Calculated properties

crystal  case  method  remark  Franck–Condon energy EFC in final charge state -2, from the ground-state geometry of initial charge state -1 [eV]  S (q = -2, from the q = -1 geometry)
monoclinic hafnium oxide  complex of a F dopant on an O site and a H interstitial defect, on the O site with 4 Hf neighbours at a mean 2.20 Å, net spin 1 μB at charge -1 and 0 μB at charge -2, in a metastable form at charge -1  r2SCAN meta-GGA  it has rearranged away from the named sites; one charge is never the lowest (negative U); from an extrapolated curve; such values missed their lab check  0.70  20